{"compound": "CaMgGe", "space_group": "P63/mmc", "method": "r2SCAN", "mean density of states in a window of roughly ±0.2 eV centred on EF [states/eV per atom]": 0.094, "VRH shear modulus G [GPa]": 35.17, "Young's modulus (Voigt–Reuss–Hill average) [GPa]": 83.30, "C11 [GPa]": 117.6, "C12 [GPa]": 36.93, "C13 [GPa]": 25.96}
{"compound": "Cu2ZnBr4", "space_group": "P-42m", "method": "PBEsol+D3(BJ)-ATM", "formation energy per atom [eV/atom]": -0.67}
{"compound": "Ag5Sn", "space_group": "R32", "method": "r2SCAN", "mean density of states in a window of roughly ±0.2 eV centred on EF [states/eV per atom]": 0.271}
{"compound": "BaSrCa2S8", "space_group": "P2", "method": "HSE06", "mean Sr–neighbor distance (8 nearest neighbors) [Å]": 3.072, "mean Ba–neighbor distance (8 nearest neighbors) [Å]": 3.151}
{"compound": "Ga4SiGeS2", "space_group": "I-4", "method": "HSE06", "formation energy per atom [eV/atom]": -0.34}
{"compound": "GeSi7", "space_group": "Cm", "method": "PET-OMat-S (machine-learned potential)", "lowest optical phonon frequency at Γ (imaginary shown as negative) [cm^-1]": 96.59}
{"compound": "LiAu2SbS4", "space_group": "I-4", "method": "r2SCAN", "remark": "doubtful: two programs disagree under PBEsol", "average Au-site bond length (4 nearest neighbors) [Å]": 2.500}
{"compound": "La2Ag6AlGa3", "space_group": "P-6m2", "system": "on the lattice of Sr2Ag6AlGa3", "method": "PET-OMat-S (machine-learned potential)", "remark": "without LO-TO splitting", "highest optical phonon frequency at Γ [cm^-1]": 263}
{"compound": "Zr3SeS", "space_group": "Cmcm", "method": "r²SCAN+D3(BJ)", "Γ-point frequency of the computational cell's topmost phonon branch [cm^-1]": 293.8, "mixing enthalpy with respect to I4/mmm Zr3Se2 and I4/mmm Zr3S2 [meV per atom]": 16.41}
{"compound": "K2HgTe2", "space_group": "I4/mmm", "method": "LDA", "formation energy per atom [eV/atom]": -0.64}
{"compound": "VMo2TaS8", "space_group": "Pmm2", "method": "rVV10", "remark": "without LO-TO splitting", "highest optical phonon frequency at Γ [cm^-1]": 403}
{"compound": "Tl2AsBi", "space_group": "I-42d", "method": "r2SCAN", "atomic volume [Å3/atom]": 35.6}
{"compound": "Rb4AuICl2", "space_group": "P2/m", "method": "PBEsol", "atomic volume [Å3/atom]": 39.6}
{"compound": "GaAlN2", "space_group": "P4/mmm", "system": "uniaxial strain ε = +1.5% along [100]", "method": "r2SCAN", "atomic volume [Å3/atom]": 8.9}
{"compound": "Zr2Sn2PtS10", "space_group": "P-3m1", "system": "pressurized to 1 GPa", "method": "HSE06+D3(BJ)", "remark": "without LO-TO splitting", "highest optical phonon frequency at Γ [cm^-1]": 388}
{"compound": "RuRhAu2", "space_group": "I-4m2", "method": "HSE12s", "lowest optical phonon frequency at Γ (imaginary shown as negative) [cm^-1]": 127.8}